DFT results

formula, space group, system, method, remark, result
Ti3Ru4Pt, Pmmm, -, PBEsol, -, electronic density of states near the Fermi level (within about 0.2 eV) 0.628 states/eV per atom
PdNi2Ga, P4/mmm, +0.8% isotropic strain within the (110) plane, r2SCAN, -, electronic density of states near the Fermi level (within about 0.2 eV) 0.621 states/eV per atom; average v_F 3.060 10⁵ m/s; spin polarization near E_F -65.01 %; largest on-site spin moment 0.487 μB; strain energy 1.661 meV per atom; mean in-plane normal stress in the tension-positive convention 2.639 GPa
CuNb2Sb3, P-4m2, -0.75% uniaxial strain along [001], MN12-SX, -, electronic density of states near the Fermi level (within about 0.2 eV) 0.383 states/eV per atom
Cu2Al3, I4/mmm, -, AM05+SOC, -, electronic density of states near the Fermi level (within about 0.2 eV) 0.338 states/eV per atom
Ta3GeC, Cmcm, -, r2SCAN, -, electronic density of states near the Fermi level (within about 0.2 eV) 0.369 states/eV per atom
ε-dititanium nitride, P42/mnm, uniaxially strained by +1.5% along [110], HSE06, -, electronic density of states near the Fermi level (within about 0.2 eV) 0.351 states/eV per atom; strain energy 3.216 meV per atom; uniaxial tensile stress (negative in compression) 5.658 GPa
MgY3N, Pm-3m, +3% isotropic strain within the (001) plane, WC, "doubtful: the average over energy may be far from the value at the Fermi level itself, and can even change the other way", electronic density of states near the Fermi level (within about 0.2 eV) 0.961 states/eV per atom
SrPt3Sn2, P6/mmm, -, rSCAN, -, electronic density of states near the Fermi level (within about 0.2 eV) 0.644 states/eV per atom
quaternary Heusler MnCoNiSn, -, -, LDA, -, electronic density of states near the Fermi level (within about 0.2 eV) 0.919 states/eV per atom; average v_F 3.083 10⁵ m/s; spin polarization near E_F -42.16 %; largest on-site spin moment 3.136 μB
Ca2RhNi2, Immm, -, PBEsol, -, electronic density of states near the Fermi level (within about 0.2 eV) 0.646 states/eV per atom; arithmetic mean of the Voigt and Reuss shear moduli 38.79 GPa; Young's modulus E in the Hill approximation 101.1 GPa; polarization-averaged intraband plasma energy 3.421 eV; directionally averaged resistivity–mean free path product 20.23 10⁻¹⁶ Ω m²; Poisson's ratio ν_H in the Hill approximation 0.304
BaMgAu, P4/nmm, -, HSE06, -, electronic density of states near the Fermi level (within about 0.2 eV) 0.669 states/eV per atom
SrPb2Bi, P4/mmm, -, r2SCAN, -, electronic density of states near the Fermi level (within about 0.2 eV) 0.567 states/eV per atom
Mo3Pt2Cu3, P-4m2, -, r2SCAN+SOC, -, electronic density of states near the Fermi level (within about 0.2 eV) 0.587 states/eV per atom
AgCuSn, Amm2, -, HSE06, -, electronic density of states near the Fermi level (within about 0.2 eV) 0.269 states/eV per atom; average v_F 11.38 10⁵ m/s
SrPdAs, P63/mmc, -, HSE03+SOC, -, electronic density of states near the Fermi level (within about 0.2 eV) 0.568 states/eV per atom
TaMo2S2Se4, P3m1, -, HSE06, -, electronic density of states near the Fermi level (within about 0.2 eV) 0.380 states/eV per atom